First-principles data

| formula | space group | system | theory | remark | result |
|---|---|---|---|---|---|
| densified glassy SiO2 with a single Mo interstitial | - | charge +1, Fermi level at mid-gap, mean over cells' lowest sites | r2SCAN+rVV10 on r2SCAN geometries | not checked against measurements; the glass is a bond-switching model | solution energy referenced to bulk Mo 4.05 eV; solution energy relative to a free molybdenum atom -1.94 eV |
| dinickel silicide | Pnma, No. 62 | substitutional tantalum on the nickel site (Ta(Ni)), the lowest of the inequivalent sites | DFT (r2SCAN) | not checked against measurements | heat of solution of tantalum (references: bulk Ta and bulk Ni) 1.17 eV |
| tungsten mononitride | Pm-3m, No. 221 | S trapped at a vacancy of N, S next to 4 W and 8 N, including the vacancy's formation, S taken from H2S with release of H2, removed N referred to the pure element | PBEsol on rescaled r2SCAN geometries | not checked against measurements | solution energy E_sol excluding zero-point energy 2.73 eV; dissolution energy with r2SCAN zero-point correction 2.67 eV |
| Nb4N3 | I4/mmm | Ni on Nb's site, the lowest of the inequivalent sites | RPBE on r2SCAN geometries | not checked against measurements | heat of solution of nickel (references: bulk Ni and bulk Nb) 2.36 eV |
| P atom dissolved interstitially in amorphous Ta50N32O18 | - | relaxed from the largest voids, mean over sites | RPBE on r2SCAN geometries | not checked against measurements; a learned potential made the glass; the glass settled further at some sites | solution energy referenced to bulk P -0.53 eV |
| trinickel silicide | Pm-3m, No. 221 | substitutional copper on the nickel site (Cu(Ni)) | PBEsol on r2SCAN geometries | not checked against measurements | heat of solution of copper (references: bulk Cu and bulk Ni) 0.44 eV |
| ZrSi2 | Cmcm | interstitial Ru | RPBE on r2SCAN geometries | not checked against measurements | solution energy of Ru relative to bulk Ru -0.78 eV |
| Ta4N5 | I4/m, No. 87 | substitutional vanadium on the tantalum site, rich limits set by the pure elements or spontaneous vacancies, ignoring other compounds | RPBE on r2SCAN geometries | not checked against measurements | V impurity formation energy in the Ta-rich limit, referenced to bulk V 0.20 eV; V impurity formation energy in the N-rich limit, referenced to bulk V -1.57 eV |
| zirconium diboride | P6/mmm, No. 191 | substitutional cadmium on the boron site (Cd(B)), rich limits set by the pure elements or spontaneous vacancies, ignoring other compounds | PBEsol on r2SCAN geometries | not checked against measurements; may not be converged with the cell's size | Cd impurity formation energy in the Zr-rich limit, referenced to bulk Cd 4.63 eV; Cd impurity formation energy in the B-rich limit, referenced to bulk Cd 6.25 eV |
| iridium oxide | P42/mnm, No. 136 | substitutional cobalt on the oxygen site (Co(O)) | optB86b-vdW on r2SCAN geometries | not checked against measurements | solution energy of Co relative to bulk Co and O2 5.05 eV |
| Mo atom dissolved interstitially in amorphous GeS2 | - | charge 0, mean over cells' lowest sites | r2SCAN+rVV10 on r2SCAN geometries | not checked against measurements; a learned potential made the glass; the guest binds to a flaw of the glass in some cells | solution energy referenced to bulk Mo -0.42 eV; solution energy relative to a free molybdenum atom -6.41 eV |
| Ta5N6 | P63/mcm | Pt on N's site | PBEsol on r2SCAN geometries | not checked against measurements | solution energy of Pt relative to bulk Pt and N2 4.20 eV |
| La2Hf2O7 (amorphous) | - | one H2O molecule, at one cell's lowest site, centred 2.28 Å from the nearest atom of the undisturbed glass, closest contact H to O 1.76 Å | r2SCAN on r2SCAN+rVV10 geometries | not checked against measurements; a learned potential made the glass; bonds of the glass change; for the intact gas, which may also react with the glass; the energy may include a settling of the glass; a lower site may be missing | solution energy E_sol (gas-phase reference, negative = bound) -0.73 eV |
| Zn atom dissolved interstitially in amorphous Na2Si2O5 | - | charge +1, Fermi level at mid-gap, mean over cells' lowest sites | DD-PBE0 on r2SCAN geometries | not checked against measurements; a learned potential made the glass | solution energy relative to a free zinc atom -0.97 eV |
| amorphous SiO_x (x = 1.5) in a supercell of composition Si44O66 | - | one HF molecule, at one cell's lowest site, centred 2.68 Å from the nearest atom of the undisturbed glass, closest contact H to O 1.73 Å | PBE0-D3(BJ) on r2SCAN+rVV10 geometries | not checked against measurements; the glass is a bond-switching model | solution energy E_sol (gas-phase reference, negative = bound) -0.46 eV |
| NbN | P-6m2 | F trapped at a vacancy of N, F next to 6 Nb and 8 N, including the vacancy's formation, F taken from HF with release of H2, removed N referred to the pure element | DFT (r2SCAN) | not checked against measurements | solution energy E_sol excluding zero-point energy 4.03 eV; zero-point-corrected energy of solution ΔE_sol 3.98 eV |
| Ag atom dissolved interstitially in amorphous Zn2SiO4 | - | charge -1, Fermi level at mid-gap, mean over cells' lowest sites | r2SCAN+rVV10 on r2SCAN geometries | not checked against measurements; a learned potential made the glass | solution energy referenced to bulk Ag 2.54 eV; solution energy relative to a free silver atom -0.63 eV |
| tantalum nitride | P-6m2, No. 187 | substitutional iron on the nitrogen site (Fe(N)) | DFT (r2SCAN) | not checked against measurements; may not be converged with the cell's size | solution energy of Fe relative to bulk Fe and N2 9.74 eV |
| V atom dissolved interstitially in amorphous ZrB2 | - | relaxed from the largest voids, mean over sites | PBEsol on r2SCAN geometries | not checked against measurements; a learned potential made the glass | solution energy referenced to bulk V 0.10 eV |
| Mn atom dissolved interstitially in amorphous HfO2 | - | charge +1, Fermi level at mid-gap, mean over cells' lowest sites | DFT (r2SCAN) | not checked against measurements; a learned potential made the glass; an electronic state is unsure; the glass settled further in some cells; charge or spin leaves the guest in some cells | solution energy referenced to bulk Mn 0.15 eV; solution energy relative to a free manganese atom -3.08 eV |
| Ni2Al3 | P-3m1 | Re on Al's site, the lowest of the inequivalent sites, rich limits set by the pure elements or spontaneous vacancies, ignoring other compounds | optB86b-vdW on r2SCAN geometries | not checked against measurements | Re impurity formation energy in the Ni-rich limit, referenced to bulk Re 1.56 eV; Re impurity formation energy in the Al-rich limit, referenced to bulk Re 2.58 eV |
| tungsten | Im-3m, No. 229 | substitutional scandium atom (Sc(W)) | PBEsol on r2SCAN geometries | not checked against measurements | solution energy of Sc relative to bulk Sc 0.05 eV |
| niobium disilicide | P6222, No. 180 | substitutional copper on the silicon site (Cu(Si)), rich limits set by the pure elements or spontaneous vacancies, ignoring other compounds | PBEsol on r2SCAN geometries | not checked against measurements | Cu impurity formation energy in the Nb-rich limit, referenced to bulk Cu 0.32 eV; Cu impurity formation energy in the Si-rich limit, referenced to bulk Cu 1.31 eV |
| Sn atom dissolved interstitially in amorphous ZrO2 | - | charge +2, Fermi level at mid-gap, mean over cells' lowest sites | DFT (r2SCAN) | not checked against measurements; a learned potential made the glass | solution energy referenced to bulk Sn 0.00 eV; solution energy relative to a free tin atom -3.12 eV |
| Li atom dissolved interstitially in amorphous GeS2 | - | charge +1, Fermi level at mid-gap, mean over cells' lowest sites | HSE06 on r2SCAN geometries | not checked against measurements; a learned potential made the glass; the guest binds to a flaw of the glass in some cells; the glass settled further in some cells | solution energy relative to a free lithium atom -3.30 eV |
| OsAl | Pm-3m, No. 221 | substitutional beryllium on the osmium site (Be(Os)), rich limits set by the pure elements or spontaneous vacancies, ignoring other compounds | RPBE on r2SCAN geometries | not checked against measurements | Be impurity formation energy in the Os-rich limit, referenced to bulk Be 0.70 eV; Be impurity formation energy in the Al-rich limit, referenced to bulk Be -0.03 eV |
| rhodium silicide | Pnma, No. 62 | substitutional osmium on the silicon site (Os(Si)), rich limits set by the pure elements or spontaneous vacancies, ignoring other compounds | RPBE on r2SCAN geometries | not checked against measurements | Os impurity formation energy in the Rh-rich limit, referenced to bulk Os 2.60 eV; Os impurity formation energy in the Si-rich limit, referenced to bulk Os 4.19 eV |
| divanadium nitride | P-31m, No. 162 | substitutional antimony on the vanadium site (Sb(V)), rich limits set by the pure elements or spontaneous vacancies, ignoring other compounds | optB86b-vdW on r2SCAN geometries | not checked against measurements | Sb impurity formation energy in the V-rich limit, referenced to bulk Sb 4.96 eV; Sb impurity formation energy in the N-rich limit, referenced to bulk Sb 3.31 eV |
| P atom dissolved interstitially in amorphous Cu50Ta50 | - | relaxed from the largest voids, mean over sites | DFT (r2SCAN) | not checked against measurements; a learned potential made the glass | solution energy referenced to bulk P -1.36 eV |
| Ti2AlC | P63/mmc, No. 194 | Cl trapped at a vacancy of C, Cl next to 6 Ti, including the vacancy's formation, Cl taken from HCl with release of H2, removed C referred to the pure element | PBEsol on rescaled r2SCAN geometries | not checked against measurements | solution energy E_sol excluding zero-point energy 2.13 eV; dissolution energy with r2SCAN zero-point correction 2.16 eV |
| organosilicate glass (SiCOH) with CH3/Si = 1 (Si22C22O33H66 model) | - | one NO molecule, at one cell's lowest site, centred 2.72 Å from the nearest atom of the undisturbed glass, closest contact O to H 2.57 Å | PBE0-D3(BJ) on r2SCAN+rVV10 geometries | not checked against measurements; the glass is a bond-switching model; the search can miss sites where the gas takes an electron or reacts | solution energy E_sol (gas-phase reference, negative = bound) -0.20 eV |
| Ir atom dissolved interstitially in amorphous Y2O3 | - | charge +3, Fermi level at mid-gap, mean over cells' lowest sites | HSE06 on r2SCAN geometries | not checked against measurements; a learned potential made the glass; the glass settled further in some cells | solution energy relative to a free iridium atom -4.27 eV |